Computed values

crystal	space group	method	volume [Å^3/atom]
Cu7InO4	C2/m	DFT-PBEsol	13.9
hollandite-type O8RbRu4	-	DFT-PBEsol	11.8